B3LYP-D4/C-PCM run on the second transition state in the aqueous oxidation of the Al-Sb bond of AlCl2(H2O)-SbH2 (a cluster model of AlSb) by H2O2, 3 further explicit waters, etchant at 1 mol/L, multistep oxidation; at this point: Sb-O forms, Al-Sb breaks, O-O breaks and H transfer finished: Al–Sb(leaving group) distance = 2.778 Å, imaginary frequency (absolute value) = 472 cm⁻¹